Simulation summary

[PBEsol+U] triuranium octoxide(100) surface [Cmmm, No. 65], d_slab = 3.5 Å: EA = 4.6 eV
[DFT-PBEsol] ZnSe [P42/mnm], (100) surface, 10.3 Å film: EA = 4.0 eV [experiment: ZnSe (F-43m): electron affinity = 4.09 eV (300 K)]